According to LAK on r2SCAN geometries, a Zn atom (bonded to 4 O at 1.93 to 2.11 Å) in amorphous In-Ga-Zn oxide (In:Ga:Zn = 1:1:2) (defect-free, quenched sample 1) (remark: such values missed their lab check; a learned potential made the glass) has a C_Q(⁶⁷Zn) of 32.1 MHz. According to HSE06 on r2SCAN geometries, a Zn atom (neighbours O at 1.81, 1.91 and 1.94 Å; nearest metal Zn at 2.97 Å; 2.58 Å from the defect) at interstitial H (charge +1; as a hydroxyl; nearest metals Ga at 2.5 Å, Ga at 2.5 Å, Zn at 2.6 Å, In at 2.9 Å and In at 3.2 Å) in a-InGaZnO4 at a low density of 4.75 g/cm³ (remark: such values missed their lab check; a learned potential made the glass; the structure isn't a minimum in HSE06) has a C_Q(⁶⁷Zn) of 49.0 MHz and an EFG asymmetry parameter η of 0.82. According to r²SCAN, a Zn atom (bonded to 4 O; 2.81 Å from the defect) at interstitial H (charge -1; as a hydroxyl; nearest metals Zn at 2.4 Å, In at 2.5 Å, Zn at 2.6 Å, In at 2.6 Å and Zn at 2.8 Å) in amorphous ternary oxide containing indium and zinc in a mole ratio of 1 to 3 (remark: such values missed their lab check; a learned potential made the glass; metals trap two of the electrons, and in HSE06 such forms are almost never as stable as charge +1; includes a lasting rearrangement of the glass; the sign means little, as η is near 1) has a C_Q(⁶⁷Zn) of -20.8 MHz and an EFG asymmetry parameter η of 0.93. According to LAK on r2SCAN geometries, a Zn atom (bonded to 3 O; 1.44 Å from the defect) at an O vacancy holding one H (charge -1; as H on metal; the missing O was bonded to 1 Ga and 3 Zn; nearest metals Zn at 1.4 Å, Zn at 1.4 Å, Zn at 1.6 Å, Zn at 3.4 Å and Zn at 3.4 Å) in amorphous mixed oxide of indium, gallium and zinc in the atomic proportions 1:3:6 (remark: such values missed their lab check; a learned potential made the glass; metals trap two of the electrons, and in HSE06 such forms are almost never as stable as charge +1) has a C_Q(⁶⁷Zn) of 21.8 MHz. At the HSE06 on r2SCAN geometries level, a Zn atom (bonded to 4 O; 3.86 Å from the defect) at interstitial H (charge -1; as a hydroxyl; nearest metals In at 2.5 Å, Zn at 2.7 Å, Zn at 2.7 Å, Zn at 2.7 Å and Zn at 2.7 Å) in amorphous In-Ga-Zn oxide (In:Ga:Zn = 1:1:4) (remark: such values missed their lab check; a learned potential made the glass; metals trap two of the electrons, and in HSE06 such forms are almost never as stable as charge +1; includes a lasting rearrangement of the glass) shows a C_Q(⁶⁷Zn) of 20.3 MHz. According to r²SCAN, a Zn atom (bonded to 5 O; 3.26 Å from the defect) at interstitial H (charge +1; as a hydroxyl; nearest metals Ga at 2.5 Å, In at 2.5 Å, In at 2.6 Å, Ga at 2.7 Å and In at 2.8 Å) in amorphous mixed oxide of indium, gallium and zinc in the atomic proportions 4:2:3 (remark: such values missed their lab check; a learned potential made the glass; the sign means little, as η is near 1) has a C_Q(⁶⁷Zn) of 12.6 MHz and an EFG asymmetry parameter η of 0.95. At the r²SCAN level, a Zn atom (bonded to 4 O at 1.84 to 2.08 Å) in amorphous In-Ga-Zn oxide (In:Ga:Zn = 2:1:3) (defect-free, quenched sample 2) (remark: such values missed their lab check; a learned potential made the glass) shows a C_Q(⁶⁷Zn) of -25.8 MHz and an EFG asymmetry parameter η of 0.84. At the LAK on r2SCAN geometries level, a Zn atom (bonded to 4 O; 3.58 Å from the defect) at an O vacancy holding one H (charge +1; as H on metal; the missing O was bonded to 1 In, 1 Ga and 1 Zn; nearest metals Ga at 1.8 Å, Zn at 2.0 Å, In at 2.5 Å, Zn at 3.3 Å and In at 3.8 Å) in amorphous In-Ga-Zn oxide (In:Ga:Zn = 5:1:6) (remark: such values missed their lab check; a learned potential made the glass) shows a C_Q(⁶⁷Zn) of 16.5 MHz.